alpha-alumina (space group R-3c), complex of Zn on the Al site and Zn on the Al site, charge +1, spin 3/2, about C1 symmetry, nucleus: O with 3 Al at 1.88 to 2.01 Å and 1 Zn at 2.08 Å, 2.78 Å from the atom with the most spin by DD-PBE0 on HSE06 geometries (remark: the ground state is unsure) => isotropic ¹⁷O hyperfine coupling a -13.7 MHz, axial ¹⁷O hyperfine coupling b (A∥ = a + 2b) -19.8 MHz, quadrupole coupling eQVzz/h of ¹⁷O -6.31 MHz, net spin on the atom (in its Voronoi cell) 0.358 electrons